Simulation summary

At the rev-vdW-DF2 level, a single Co adatom on θ-TaN(0001), with a full layer of NH in the places of the next N (remark: an idealized termination) shows a distance to the closest N atom at the transition state for the easiest surface hop of 1.91 angstrom, a transition-state height above the clean surface's topmost atom, for the lowest-barrier hop of 0.17 angstrom, a Bader charge in the transition state (TS) of the easiest hop of 0.57 e and a size of the adatom's Hirshfeld spin moment at the activated state of the easiest hop of 1.90 μB.
At the HSE06 level, a cobalt dopant on a lead site in tetragonal perovskite PbTiO3 (remark: less sure for a partly filled d or f shell; the host's gap is unsure; this method missed its lab check) shows a (0/1−) thermodynamic transition level below the conduction band edge of 0.19 eV.
According to HSE06, Pt on Al's site in wurtzite AlN (P63mc) (net spin 1 μB at charge +2 and 2 μB at charge +1) (remark: such values missed their lab check) has a spectral width of the emission at T = 0 K (e⁻ capture, initial q = +2) of 0.50 eV.
According to DD-r2SCAN, the complex formed by hydrogen in an interstitial position and a nitrogen dopant on an oxygen site in bixbyite In2O3 (Ia-3, no. 206) (net spin 0 μB at charge +2 and 1 μB at charge +1, in a metastable form at charge +2) (remark: one charge is never the lowest (negative U); a lower electronic state was found; such values missed their lab check) has a reorganisation energy λ for q = +2, starting at the q = +1 equilibrium geometry of 2.10 eV.
At the B3LYP-D4/C-PCM level, the Ge(OH)F2-SiH3 SiGe cluster at the second transition state of aqueous H2O2 oxidation of its Ge-Si bond (3 further explicit waters, etchant at 1 mol/L, multistep oxidation; at this point: H transfer) shows a d(Ge–Si) for the bond to the leaving group of 5.379 angstrom and a magnitude of the unstable-mode frequency of 588 cm^-1.
At the r2SCAN+rVV10 level, the etch step (*Ge)(*GeF)GeF2 + HF(g) → (*Ge)GeF3 + *GeHF (HF breaking the Ge-Ge chain bond; once the site has reacted with 1 F2) on slab of Ge(110) whose top-layer atoms are each capped with one F (1.36 nm² cell) shows a change in zero-point energy from the adsorbed reactant to the transition state of -0.08 eV, a zero-point energy correction to the TS energy with respect to the isolated reactants of -0.01 eV, a zero-point energy term in the adsorption energy of the pre-reaction complex of 0.07 eV and a zero-point energy correction to the reaction energy relative to the separated reactants of 0.04 eV.
According to r2SCAN+rVV10, Ca-doped, O-deficient Pca2_1 HfO2 with Ca on 3.12% of cation sites and O vacancies on 1.56% (charge-compensating) plus 3.12% (uncompensated) of the O sites (stress-free, one quasi-random Hf31CaO61 cell, uniform polarization reversal through the tetragonal structure) (remark: this method missed its lab check; probably an upper bound; real films switch at far lower fields) has an ideal coercive field from the steepest point of the switching energy profile, forward of 14.2 MV/cm and a backward intrinsic coercive field (maximum-slope estimate from the switching path) of 11.7 MV/cm.
According to rev-vdW-DF2, CH3CC adsorbed on the AlCl-precovered (4.9 nm⁻²), Al/Rh-terminated RhAl(110) surface (1.01 nm² cell) (remark: this method missed its lab check on clean surfaces) has a formation energy (reference species: CH4(g), H2(g)) of 3.95 eV and a coverage-induced change in adsorption energy from the clean surface (positive if weaker) of 0.49 eV.
At the r2SCAN+rVV10 level, a free-standing (111) slab of polar orthorhombic (Pca21) Hf0.5Zr0.5O2 with 10 cation layers (polar axis c, Hf and Zr in alternate planes, with 1 × (OH⁻ added on the positive face and H⁺ added on the negative face) per 45 Å² cell) (remark: not checked against measurements) shows a cation interlayer distance d_7,8, counted from the positive polar face of 2.948 angstrom, a cation interlayer distance d_8,9, counted from the positive polar face of 2.953 angstrom and a cation interlayer distance d_9,10, counted from the positive polar face of 2.937 angstrom.
At the RPBE//rev-vdW-DF2 level, Rh(cyclo[C(CH2)CHCHCHCH]) adsorbed on the Rh(211) surface pre-covered with O at 5.6 atoms per square nanometre (1.07 nm² cell) (remark: the same calculation in rev-vdW-DF2 missed its lab check on clean surfaces; the search may have missed a lower arrangement of the layer) shows a reaction energy of formation from solid rhodium, gaseous CH4 and gaseous H2 of 7.10 eV.
According to HSE06 on r2SCAN geometries, a Zn atom (neighbours O at 1.88 and 1.98 Å; H at 1.53 Å; nearest metal Zn at 3.15 Å; 1.53 Å from the defect) at an O vacancy with one H 2.4 Å away (charge -1; as H on metal; the missing O was bonded to 1 Ga and 3 Zn; the metals nearest to the vacant site are Zn at 1.6 Å, Ga at 1.8 Å, Zn at 2.0 Å, Zn at 2.5 Å and Zn at 3.5 Å) in amorphous gallium-zinc oxide (1:2 Ga:Zn) (remark: such values missed their lab check; a learned potential made the glass; metals trap two of the electrons, and in HSE06 such forms are almost never as stable as charge +1) has a ⁶⁷Zn NMR quadrupolar coupling parameter C_Q of 56.6 MHz and an asymmetry η_Q of the quadrupole coupling tensor of 0.70.
According to DD-r2SCAN + one-dimensional multiphonon theory with HSE06 coupling, a cobalt dopant on a silicon site in 3C-SiC (F-43m, no. 216) (net spin 3 μB at charge 0 and 4 μB at charge -1, in a metastable form at charge 0) (remark: the spin is unsure; from an extrapolated curve; other routes probably dominate; such values missed their lab check badly, and real capture can be far faster) has a hole-capture cross section of the -1 charge state at 300 K, direct multiphonon process of 1.8e-17 cm².